Formula	Symmetry	Case	Theory	Remark	Result	experiment
orthorhombic K₂AsH(110) surface	No. 63	-	DFT (r2SCAN)	-	surface energy σ 0.2 J/m2	-
rhombohedral ZnTiF₆(011̄2) surface	No. 148	-	DFT (r2SCAN)	-	E_vac − E_VBM 9.9 eV	-
BiSc31O32(O2)16	Cm	-	hybrid DFT (HSE06)	-	computed E_g 4.4 eV	-
hexagonal Ti₆ZnGa	No. 187	-	DFT (r2SCAN)	-	ρ 5.40 g cm⁻³; formation energy ΔE_cp relative to the most competing phases 18 meV per atom; E_coh per atom 4.27 eV per atom; DOS(E_F) 0.88 per eV per atom	-
rhombohedral CrFe₁₁Si₄	No. 166	-	DFT (r2SCAN)	-	K_0 187 GPa	-
tetragonal Hf₃Te₂(001) surface	No. 139	-	r2SCAN+D4	-	surface energy σ 0.2 J/m2	-
Sr6N3Cl2F	P-3m1	gap: HSE06, wavelength: 589, thickness: 500	r2SCAN with independent particles and HSE06's gap, where absorption reaches 1 per μm	by direct transitions alone, 0.18 eV above the indirect gap	optical absorption edge taken at α = 1 μm⁻¹ 2.98 eV	-
hexagonal TlTa₂S₄	No. 187	-	r2SCAN+rVV10	-	ρ 7.45 g cm⁻³; formation energy ΔE_cp relative to the most competing phases -5 meV per atom; E_coh per atom 5.63 eV per atom; DOS(E_F) 0.30 per eV per atom	-
hexagonal ScWSi(101̄2) surface	No. 189	-	DFT (LDA)	-	work function 3.8 eV	-
cubic Ca₄GeSiO₈	No. 216	-	hybrid DFT (HSE06)	-	computed minimum direct energy gap 4.32 eV; ρ 3.68 g cm⁻³; formation energy ΔE_cp relative to the most competing phases 212 meV per atom	-
triclinic Mg₇ZnV₈O₁₆	No. 2	-	hybrid DFT (HSE06)	-	cell volume per atom 10 Å3/atom	-
monoclinic Tl₃GdBr₆	No. 5	-	r2SCAN+rVV10	-	ρ 5.46 g cm⁻³; formation energy ΔE_cp relative to the most competing phases 73 meV per atom; E_coh per atom 3.40 eV per atom	-
tetragonal Ti₂NbMo₂(110) surface	No. 139	-	the study of adsorption in HSE06 (starting from r2SCAN's structures)	-	HSE06 adsorption energy of O -2.672 eV	-
orthorhombic Sr₂LaGaO₅	No. 33	-	DFT (r2SCAN)	-	cell volume per atom 15 Å3/atom	-
tetragonal GaPO₄	No. 82	treated as non-magnetic	DFT (r2SCAN)	-	ρ 3.07 g cm⁻³; E_coh per atom 5.24 eV per atom	GaPO4 (P3121): density = 3570 kg/m³
trigonal Cs₃Sb₂I₉	No. 164	-	hybrid DFT (HSE06)	-	computed minimum direct energy gap 1.87 eV	-